crystal  system  method  remark  initial-state chemical shift of the Ga 1s binding energy from its mean in the defect-free film [eV]  initial-state contribution to the Ga 1s binding energy shift, referenced to the same atom with no defect present [eV]
amorphous Ga<sub>2</sub>O<sub>3</sub> (a-Ga<sub>2</sub>O<sub>3</sub>)  Ga atom (bonded to 5 O; 2.90 Å from the defect) at an O vacancy holding one H (charge -1; as H on metal; the missing O was bonded to 3 Ga; nearest metals Ga at 1.3 Å, Ga at 1.8 Å, Ga at 2.5 Å, Ga at 3.0 Å and Ga at 3.1 Å)  DFT (r2SCAN)  not checked against measurements; a learned potential made the glass; metals trap two of the electrons, and in HSE06 such forms are almost never as stable as charge +1; without the cell's charged background, about 0.2 eV higher per unit of positive charge; with the core hole its sign may differ  0.26  0.14
amorphous InGaZnO4  Ga atom (bonded to 4 O; to 5 O without the defect; 2.93 Å from the defect) at an O vacancy (charge +2; the missing O was bonded to 1 Ga and 3 Zn; nearest metals Zn at 2.1 Å, Zn at 2.6 Å, Zn at 2.7 Å, Ga at 2.9 Å and In at 3.5 Å)  DFT (r2SCAN)  not checked against measurements; a learned potential made the glass; without the cell's charged background, about 0.2 eV higher per unit of positive charge; with the core hole its sign may differ  0.23  0.13